DFT (PBE) predicts that In₂O₃ in Pbcn has a formation energy from the elements of -1.47 eV atom⁻¹. When In2O3 (cubic, Ia-3) is measured, the formation enthalpy is -925.79 kJ/mol, or -1.919 eV/atom (298.15 K).